Calculated properties

At the r²SCAN level, the (100) surface of Ca8Mg8(AsO4)7(SeO4)F8 (space group C2) shows a surface energy γ of 1.1 J/m2.
According to DD-r²SCANH with spin-orbit coupling, Ba<sub>2</sub>La<sub>3</sub>Si<sub>3</sub>O<sub>12</sub>F (space group P6<sub>3</sub>/m, #176) has an E<sub>g</sub>^dir − E<sub>g</sub> (DD-r2SCANH) of 0.00 eV.
According to r²SCAN+rVV10, HgInAsSe(11-20) surface (space group R3m, #160) has an ionisation energy of 5.4 eV.
According to HSE, hexagonal hafnium silver nitride Hf2AgN (space group P6_3/mmc) has a calculated band gap of 0.0 eV.
At the DD-RSH-CAM with spin-orbit coupling level, Ag4Hg3Sn2Se9 (space group P1) shows a calculated band gap of 1.2 eV.
According to r²SCAN, Zr<sub>2</sub>CoCuSn<sub>2</sub> (space group P-4m2, #115) has an atomic volume of 19 A^3/atom.
According to HSE, YCu2ScTe4 (space group P2/m) has a calculated direct band gap of 1.16 eV and a calculated SOC-corrected band gap of 0.51 eV.
At the GGA-PBEsol level, Rh<sub>2</sub>Pd<sub>13</sub> (space group P-1, #2) shows a ΔE<sub>f</sub> of 0.0 eV per atom.
According to r²SCAN+rVV10, LaRuGa3 (space group Pm-3m) has an elongation of the Wulff shape of 1, a flatness of the equilibrium crystal habit of 1, a weighted surface energy of the Wulff shape of 1.527 J/m2, a formation energy at a particle size of 5 nm of -0.356 eV per atom and an equilibrium morphology sphericity of 0.98.
At the r²SCAN level, a neutral vacancy on the oxygen sublattice in Han purple (space group I4/mmm, #139) shows a change in net magnetic moment per vacancy of 0.00 μ_B.
According to PET-MAD, Ta<sub>4</sub>GaB(100) surface (space group P4/mcc, #124) has an adsorption energy of intact H<sub>2</sub> from a machine-learned potential, with geometries optimized by the same potential of -0.49 eV.
According to r²SCAN+rVV10, scheelite-type BaWO4 (space group I41/a) has a net spin moment of 0.0 μB/atom.
According to r²SCAN, ZrVFe (space group Amm2) has a density of 6.97 g cm⁻³, a signed distance to the hull of all other phases (positive above) of 11 meV atom⁻¹, an atomisation energy per atom of 5.10 eV per atom and a density of states at the Fermi level of 0.76 per eV per atom.
At the HSE level, Sc<sub>12</sub>Al<sub>11</sub>SbN<sub>24</sub> (space group P1, #1) (non-spin-polarized) shows a density of 3.63 g cm⁻³.
At the r²SCAN+rVV10 level, MgAl(HAsO<sub>4</sub>)(AsO<sub>4</sub>)·2H<sub>2</sub>O (space group P2<sub>1</sub>, #4) shows a net spin moment of 0.0 μB/atom.
According to HSE, ordered Sr<sub>0.75</sub>Ca<sub>0.25</sub>TiO<sub>3</sub> (space group P4/mmm, #123) has a calculated band gap of 3.4 eV.